Simulation summary

monoclinic CaAg$_2$Ga$_4$ intermetallic in C2/m, No. 12 by DFT (r2SCAN) => electric field gradient V$_{zz}$ at Ca -1.13 ×10²¹ V/m², asymmetry parameter of the electric field gradient at Ca 0.89, modulus of the calcium nuclear quadrupole coupling e²Qq/h 1.12 MHz, highest ν$_{NQR}$(Ca) 0.219 MHz, electric field gradient V$_{zz}$ at Ag 3.23 ×10²¹ V/m², asymmetry parameter of the electric field gradient at Ag 0.31
monoclinic barium silver bismuth oxide (BaAg$_2$Bi$_2$O$_6$) in C2/m, No. 12 by DFT (r2SCAN) => electric field gradient V$_{zz}$ at Bi -19.9 ×10²¹ V/m², asymmetry parameter of the electric field gradient at Bi 0.92, modulus of the bismuth nuclear quadrupole coupling e²Qq/h 203 MHz, highest ν$_{NQR}$(Bi) 31.3 MHz